At the r²SCAN+SOC level, C15H12BrNO2S (P-1) shows a spin splitting ΔEVB of 0.00 meV, a spin-splitting coefficient αVB of 0.00 eV Å, a spin-orbit-induced spin splitting in the conduction band of 0.00 meV and a spin-splitting parameter α of the conduction band of 0.00 eV Å.

At the r²SCAN+SOC level, SrCaZnN2 (I4mm) shows a spin splitting ΔEVB of 0.00 meV and a spin-orbit-induced spin splitting in the conduction band of 0.00 meV.